Simulation summary

DFT (r2SCAN) predicts that Cu6NbVSe8 [P-42m, #111] has an electron effective mass m_n* (density of states) of 2.2 m₀, an effective density of states in the conduction band at room temperature of 8.4e+19 cm^-3, an energy separation between the two lowest conduction bands of 0.07 eV, a hole mass of 0.80 m₀, a hole density-of-states effective mass of 1.3 m₀ and a N_V (300 K) of 3.9e+19 cm^-3. DFT (r2SCAN) gives ZrTiO4 [I41md] a stiffness matrix element C11 of 430 GPa, a stiffness matrix element C12 of 36.1 GPa, a stiffness matrix element C13 of 154 GPa, a stiffness matrix element C33 of 494 GPa, a stiffness matrix element C44 of 105 GPa and a stiffness matrix element C66 of 35.9 GPa.